Formula & Space group & Case & Method & Closest fluorine–aluminum distance, charge state +1 [Å] & Closest fluorine–aluminum distance, charge state -1 [Å] \\
\hline
rhombohedral lanthanum aluminum oxide & - & F interstitial defect & r2SCAN & 1.93 & 2.05 \\
Ga7AlAs8 & F-43m & interstitial F, an ordered alloy & HSE06 & 1.76 & 1.81 \\